Calculated properties

Crystal & Symmetry & System & Theory & Remark & Result \\
\hline
hydrogen-passivated germanium (110) surface & - & neutral P atom on Ge's site, 1.36 nm² cell & rev-vdW-DF2//r2SCAN+rVV10 & r2SCAN+rVV10 missed its lab check & energy change on moving the atom from the sixth layer to the top layer 0.06 eV; segregation energy from the sixth atomic layer to the second atomic layer, negative if favourable 0.09 eV; total-energy difference E$_{3rd}$ layer − E$_{6th}$ layer 0.03 eV; segregation energy from layer 6 to layer 4, negative if favorable 0.00 eV; segregation energy from the sixth atomic layer to the top atomic layer, with that site's H gone to the gas as ½ H2 (negative if favourable) -1.00 eV \\
InGaZnO$_{4}$ & P2/m & indium vacancy complexed with a lithium atom occupying a zinc lattice site (V$_{\mathrm{In}}$–Li$_{\mathrm{Zn}}$), with its cations ordered, on the In site with 6 O neighbours at a mean 2.19 Å, net spin 2 μB at charge 0 and 1 μB at charge -1 & HISS & the same atoms are lower as another defect; such values missed their lab check & 0 K emission peak width (FWHM) for capture of a CBM electron by the 0 charge state 0.53 eV \\
amorphous In-Ga-Zn oxide (In:Ga:Zn = 5:1:6) & - & In atom (bonded to 4 O at 2.03 to 2.10 Å), defect-free, quenched sample 4 & HSE06 on r2SCAN geometries & such values missed their lab check, which had only other elements; a learned potential made the glass & ¹¹⁵In nuclear quadrupole coupling constant (C_Q) 206 MHz \\
HfO$_{2}$:Gd,Ti (antipolar Pbca, Gd = 12.5% of cations, Ti = 6.25% of cations, compensating V_O = 3.12% of O sites) & - & stress-free, one quasi-random Hf26Gd4Ti2O62 cell & r2SCAN+rVV10 & - & mean net Bader charge of Gd 2.21 e; mean net Bader charge of Hf 2.72 e; mean net Bader charge of Ti 2.32 e; mean net Bader charge of O -1.36 e \\
amorphous In-Ga-Zn oxide (In:Ga:Zn = 2:2:1) & - & O atom (bonded to 3 In; 3.91 Å from the defect) at interstitial H (charge -1; as H on metal; nearest metals In at 1.9 Å, In at 2.0 Å, In at 2.2 Å, Zn at 2.9 Å and Ga at 3.2 Å) & r2SCAN & not checked against measurements; a learned potential made the glass; usually not the lowest form at this charge; without the cell's charged background, about 0.2 eV higher per unit of positive charge; with the core hole its sign may differ & O 1s binding energy shift without final-state effects, relative to the O average in the defect-free film -0.34 eV; initial-state ΔBE(O 1s) vs. the same atom without the defect 0.01 eV \\
the reaction SiF3N(CH3)2* → SiF2N(CH3)2* + F* on Si-terminated CoSi2(111) & - & - & rev-vdW-DF2 & not checked against measurements & ΔE$_{r}$ (each adsorbed species calculated separately) -0.72 eV \\
wurtzite GaN & - & rhenium atom occupying a gallium lattice site (Re$_{\mathrm{Ga}}$) & HSE06 & a further charge may be stable; a charge may not be stable & maximum stable charge state 4 e \\
amorphous InGaO_x (In/Ga = 1/2) & - & O atom (bonded to 2 In and 2 Ga; 2.91 Å from the defect) at an O vacancy holding one H (charge +1; as H on metal; the missing O was bonded to 2 In and 2 Ga; nearest metals Ga at 1.8 Å, Ga at 2.2 Å, In at 2.3 Å, In at 2.7 Å and Ga at 3.5 Å) & r2SCAN & not checked against measurements; a learned potential made the glass; includes a lasting rearrangement of the glass; without the cell's charged background, about 0.2 eV higher per unit of positive charge; with the core hole its sign may differ & O 1s binding energy shift without final-state effects, relative to the O average in the defect-free film 0.13 eV; initial-state ΔBE(O 1s) vs. the same atom without the defect -0.04 eV \\
Aurivillius-phase SrBi$_{2}$Ta$_{2}$O$_{9}$ & Cmc2$_{1}$ & calcium atom occupying a strontium lattice site (Ca$_{\mathrm{Sr}}$) & r2SCAN & this charge state isn't settled & d$_{NN}$(Ca–O) at q = +2 2.33 Å; displacement of Ca from the lattice site in charge state +2 0.30 Å; d$_{NN}$(Ca–O) at q = +1 2.44 Å; displacement of Ca from the lattice site in charge state +1 0.15 Å \\
Si self-diffusion along the Σ5 (310)[001] symmetric tilt grain boundary in diamond-cubic Si & - & charge 0 & HSE06 & not checked against measurements & self-interstitial formation energy E$_{f}$^SIA of Si 2.87 eV \\
Zn-Ti co-doped wurtzite AlN with 16.7% Zn and 16.7% Ti on the cation sites & - & stress-free, one quasi-random Al32Zn8Ti8N48 cell & r2SCAN & the same calculation in r2SCAN+rVV10 missed its lab check & squared thickness-mode coupling factor k_t² 6.7 % \\
atomic I adsorbed on Co(0001) & - & - & rev-vdW-DF2 & - & vibrational zero-point energy change accompanying adsorption 0.01 eV; q$_{Bader}$(ads) -0.23 e; adsorption-induced work function shift Δφ for a surface area of 0.85 nm² per adsorbate -0.30 eV; wavenumber of the stiffest harmonic adsorbate mode 121 cm⁻¹ \\
amorphous InGaZnO_x (In/Ga/Zn molar ratio 3/1/2) & - & In atom (bonded to 5 O at 2.07 to 2.23 Å), defect-free, quenched sample 5 & LAK on r2SCAN geometries & such values missed their lab check, which had only other elements; a learned potential made the glass & ¹¹⁵In nuclear quadrupole coupling constant (C_Q) 321 MHz \\
a-SiO$_{2}$ (4.1 OH/nm²) & - & reaction [C4H7O2]* + HfCl4 → Cl* + [C4H7O2]HfCl3 at a full inhibitor layer of butanoic acid (bound by nPrCOOH + OH* → C4H7O2* + H2O; 3.4 per nm²), less one molecule per cell,, 1.45 nm² cell, gas at 10 Pa & transition-state theory on ωB97M-V//r2SCAN+rVV10 & not checked against measurements; a higher saddle may lie on the way; an unconfirmed saddle; one patch of a glass that a learned potential made; the separated products may be too high; the slab has a lower form; with estimated vibrations & log10 of the site-normalized net reaction rate in s⁻¹ at 150 °C, with competing channels neglected -11.4; log10 of the site-normalized net reaction rate in s⁻¹ at 250 °C, with competing channels neglected -6.0; log10 of the site-normalized net reaction rate in s⁻¹ at 350 °C, with competing channels neglected -2.9 \\
two-atom system of uncharged C and Zn in free space & - & lowest electronic state found, the interaction energy over the bare nuclei's repulsion & scalar-relativistic r2SCAN & not checked against measurements & φ(r = 1.5 Å) 0.000355; φ(r = 1.6 Å) -0.000282; φ(r = 1.8 Å) -0.000944 \\
polar Pca2₁ phase of Hf$_{0.5}$Zr$_{0.5}$O$_{2}$ with 3.12 cat.% Ca and compensating vacancies on 1.56% of O sites & - & (111) film at -1% biaxial strain, one quasi-random Zr16Hf15CaO63 cell & LDA & not checked against measurements & orientationally averaged static dielectric constant, clamped cell 22.5; film k value (static, out-of-plane, fixed strain) 23.4; average ion-clamped dielectric constant ε$_{∞}$ 5.27; static dielectric constant along the long a axis at fixed strain 19.5; static relative permittivity ε$_{r}$ along the b axis at constant strain 23.8; low-frequency dielectric constant along [001], the polar axis, at constant strain 24.1 \\
ordered Hf$_{0.5}$Zr$_{0.5}$O$_{2}$ & Pc & lanthanum atom occupying a zirconium lattice site (La$_{\mathrm{Zr}}$), polar orthorhombic phase, Hf and Zr in alternate (001) planes, charge +2, spin 3/2, about C1 symmetry, nucleus: O with 1 O at 2.09 Å, 2 Zr at 2.20 to 2.27 Å and 2 Hf at 2.21 to 2.32 Å, 6.37 Å from the atom with the most spin & HSE06 & a lower, rearranged state exists; the ground state is unsure; the defect's images may have set the spin's place & ¹⁷O HFC principal value A$_{ii}$ (lowest in magnitude) -1.82 MHz; oxygen-17 hyperfine interaction tensor eigenvalue with the middle absolute value -1.98 MHz; oxygen-17 hyperfine interaction tensor eigenvalue farthest from zero -66.4 MHz; core-polarization contribution to the ¹⁷O isotropic hyperfine coupling constant 18.4 MHz \\
Mo(110) (clean surface) & - & reaction MoOCl4 → MoCl4* + O* at a full inhibitor layer of acetylacetone (enol) (bound by Hacac → C5H7O2* + ½ H2; 3.3 per nm²), 1.54 nm² cell & rev-vdW-DF2//r2SCAN+rVV10 & not checked against measurements; other bonds change too; the inhibitors move aside, over an unknown barrier & energy of the adsorbed products relative to the separated reactants -0.76 eV \\
m-HfO$_{2}$ & - & chromium atom occupying a hafnium lattice site (Cr$_{\mathrm{Hf}}$), net spin 2 μB at charge +2 and 1 μB at charge +1 & r2SCAN & the same atoms are lower as another defect; the spin is unsure; one charge would lose its carrier to a band; such energies were too low in their lab check & vertical luminescence energy for conduction-band electron capture, initial defect charge +2 3.93 eV \\
amorphous InZnO_x (In/Zn = 1/5) & - & In atom (bonded to 5 O; to 6 O without the defect; 2.58 Å from the defect) at an O vacancy (charge +2; the missing O was bonded to 3 In and 2 Zn; nearest metals In at 2.5 Å, In at 2.5 Å, Zn at 2.5 Å, In at 2.6 Å and Zn at 2.7 Å) & LAK on r2SCAN geometries & such values missed their lab check, which had only other elements; a learned potential made the glass & ¹¹⁵In nuclear quadrupole coupling constant (C_Q) 148 MHz \\
gaseous Ru(allyl)Cl(CO) & - & name: (allyl)(carbonyl)chlororuthenium & ωB97X-D3(BJ) & - & min. Ru-C distance (centre to ligand) 1.788 Å; longest centre–ligand distance r$_{max}$(Ru–C) 2.138 Å; r(Ru-Cl) 2.257 Å; angle C-Ru-Cl 104 degrees; C-Ru-allyl angle 95 degrees; Cl-Ru-allyl angle 160 degrees \\
gas-phase reaction MoO2Br2 → MoO2Br + Br & - & - & PBE0-D3(BJ) & - & bond dissociation energy at 298 K (as an enthalpy) 350.4 kJ/mol; ΔrS(298 K, 1 bar) 148 J/(mol K) \\
Ruddlesden-Popper phase Sr$_{2}$TiO$_{4}$ with 4 Ca substituted for Sr in a cell of 4 formula units & - & lowest arrangement found, stress-free, space group P-421m, the ideal Ruddlesden-Popper cell's axes a ≤ b & PBEsol & the same calculation in r2SCAN+rVV10 missed its lab check & soft phonon frequency for polarization along a 147 cm⁻¹; b-axis soft-mode frequency 147 cm⁻¹; soft phonon frequency for polarization along c 181 cm⁻¹; fractional soft-mode contribution to ε$_{ion}$ along a 0.64; Δε$_{soft}$/ε$_{ion}$ along b 0.64; proportion of the ionic dielectric response along c arising from the soft phonon 0.11 \\
(33$\bar{6}$1)[1$\bar{1}$00] STGB in hcp Ru & - & - & PBEsol + Landauer transport & the same calculation in r2SCAN missed its lab check & Sharvin-corrected specific resistance 0.339 fΩ m²; mean reflection coefficient for electrons 33.5 %; area-normalized Landauer conductance 0.9892 ×10¹⁵ S/m² \\
W(110) (clean surface) & - & reaction Mo(NMe2)4 → C8H23MoN4* + H* (by C-H scission; Mo(NMe2)4 = tetrakis(dimethylamido)molybdenum) at a full inhibitor layer of acetic acid (bound by AcOH → C2H3O2* + ½ H2; 7.4 per nm²), less one molecule per cell,, 1.48 nm² cell & optB88-vdW//r2SCAN+rVV10 & not checked against measurements; a product has no bond to the surface, and might desorb; the inhibitors move aside, over an unknown barrier & energy of the adsorbed products relative to the separated reactants 0.37 eV \\
amorphous GaZnO_x (Ga/Zn = 1/5) & - & Zn atom (bonded to 4 O; 2.92 Å from the defect) at an O vacancy holding two H (charge +2; as one H on metal and a hydroxyl; the missing O was bonded to 4 Zn; nearest metals Zn at 2.1 Å, Zn at 2.2 Å, Zn at 2.3 Å, Zn at 2.8 Å and Zn at 3.7 Å) & r2SCAN & not checked against measurements; a learned potential made the glass; without the cell's charged background, about 0.2 eV higher per unit of positive charge; with the core hole its sign may differ & Zn 1s binding energy shift without final-state effects, relative to the Zn average in the defect-free film -0.13 eV; initial-state ΔBE(Zn 1s) vs. the same atom without the defect 0.33 eV \\
alpha-TeO$_{2}$ & - & sodium interstitial (Na$_{\mathrm{i}}$) & HSE06 & this charge state isn't settled & d$_{NN}$(Na–O) at q = -1 2.16 Å \\
180° domain wall on (100) in polar orthorhombic (Pca21) Hf$_{0.5}$Zr$_{0.5}$O$_{2}$ & - & with the tetragonal pattern kept and the polar layers shifted by half a cell, cations ordered in planes that alternate along c & HSE06 on r2SCAN+rVV10 geometries & not checked against measurements & calculated band gap (of a single domain, on the supercell's k-mesh) 5.62 eV; calculated band gap (with the walls, on the supercell's k-mesh) 5.61 eV; valence-band edge shift with respect to the single domain 0.00 eV; ΔE$_{c}$ relative to a single domain -0.01 eV \\
P substituting for Al at the coincidence interface of NiAl(110) with Ta-terminated WC-type TaN(0001) & - & substituting on the most compressed Al site, one solute atom per 1.51 nm², matched at 13:20 surface cells, rotated by 16.1°, TaN strained by 1.5% and -0.6% & r2SCAN & not checked against measurements; an idealized interface, with no sites tried inside the TaN & energy of the segregated solute minus that of the solute on a substitutional site in bulk NiAl -1.70 eV \\
H interstitial in amorphous Ga-Zn-O (Ga:Zn = 2:1) & - & 168-atom sample no. 7 & HISS + transition-state theory with r2SCAN prefactors & a learned potential made the glass; the activation energy is too high, to judge by measurements & activation energy of the defect diffusion coefficient, charge +1, 100–400 °C 1.29 eV; log10 of the diffusion pre-exponential factor D$_{0}$ in cm²/s, charge state +1, 100 to 400 °C -1.6 \\
Si–O bond-breaking reaction of water with Si(OH)$_{2}$F-OSi(OH)$_{3}$ (a cluster mimicking SiO$_{2}$) promoted by aqueous ethane-1,2-diamine & - & 3 further explicit waters, etchant at 1 mol/L, associative path & LC-ωPBE-D3(BJ)/SMD//B3LYP-D4 & this method missed its lab check; the change with temperature is unreliable & log10 of the per-bond transition state theory rate in s⁻¹ at 80 °C in 1 M etchant 6.0 \\
amorphous GaZnO_x (Ga/Zn = 1/2) & - & O atom (bonded to 1 Ga and 2 Zn; 3.10 Å from the defect) at an O vacancy holding one H (charge +1; as H on metal; the missing O was bonded to 2 Ga and 1 Zn; nearest metals Ga at 1.8 Å, Zn at 1.9 Å, Zn at 2.5 Å, Ga at 3.2 Å and Zn at 3.6 Å) & r2SCAN & not checked against measurements; a learned potential made the glass; includes a lasting rearrangement of the glass; without the cell's charged background, about 0.2 eV higher per unit of positive charge; with the core hole its sign may differ & O 1s binding energy shift without final-state effects, relative to the O average in the defect-free film 0.25 eV; initial-state ΔBE(O 1s) vs. the same atom without the defect 0.36 eV \\